{"compound": "ZrHfSrBaO6", "space_group": "P42/mmc, #131", "method": "SevenNet-0+D3(BJ) (machine-learned potential)", "volume [Å³/atom]": 14.6}
{"compound": "SnGeBi4S8", "system": "2D form", "method": "DFT-HSE06", "ionization potential [eV]": 6.13}
{"compound": "SnSSe", "system": "2D form", "method": "DFT-PBE", "remark": "doubtful", "ionization potential [eV]": 6.29}
{"compound": "GeTeO4", "space_group": "Cmmm, #65", "method": "DFT-PBEsol", "electron effective mass m* [m_e]": 0.83}
{"compound": "LiCuB2C2", "space_group": "Imm2", "method": "DFT-PBEsol", "remark": "doubtful", "lattice parameter b [angstrom]": 14.76}
{"compound": "TiHf3B4", "space_group": "Cmmm, #65", "system": "under 3 GPa", "method": "SevenNet-l3i5 (machine-learned potential)", "volume [Å³/atom]": 13.3}
{"compound": "SiSn", "space_group": "Imm2, #44", "method": "PET-OMAD-S (machine-learned potential)", "lowest ω_opt(Γ) (< 0 if imaginary) [cm-1]": 62.13}
{"compound": "Al2VTi", "space_group": "P4/mmm, #123", "method": "DFT-r2SCAN", "DOS within ~0.2 eV of EF [states/eV per atom]": 0.660, "average Fermi velocity [10⁵ m/s]": 4.238}
{"compound": "Zn5SSe2Te2", "space_group": "R3m, #160", "system": "+2.4% strain applied along the [11-20] axis", "method": "DFT-PBE", "mean ε_trans [%]": -0.665}
{"compound": "Ba2ScNbO6", "space_group": "P4/mmm", "method": "SevenNet-0+D3(BJ) (machine-learned potential)", "heat of formation [eV atom⁻¹]": -3.15}
{"compound": "Cd8Se3Te5", "space_group": "Pm", "system": "-2.4% uniaxial strain along [010]", "method": "DFT-PBE", "strain energy per atom [meV per atom]": 2.404, "applied uniaxial stress (σ > 0 for tension) [GPa]": -0.969}
{"compound": "SnGeO4", "space_group": "Pmn21, #31", "system": "+1% strain applied along the [100] axis", "method": "MACE-MPA-0+D3(BJ) (machine-learned potential)", "volume [Å³/atom]": 11.0}
{"compound": "Hg3Cd5S7Se", "space_group": "R3m, #160", "system": "+1.5% strain applied along the [0001] axis", "method": "DFT (LDA)", "computed bandgap [eV]": 0.00}
{"compound": "geikielite (TiMgO3)", "method": "WC", "remark": "doubtful", "electron effective mass m* [m_e]": 3.34}
{"compound": "LaCu2Si2", "space_group": "I4/mmm", "system": "+1.5% uniaxial strain along [110]", "method": "PET-OMAD-S (machine-learned potential)", "volume [Å³/atom]": 16.6}
{"compound": "Ga2PSb", "space_group": "R3m, #160", "method": "DFT-PBE", "remark": "without LO-TO splitting", "top zone-centre optical mode [cm-1]": 329}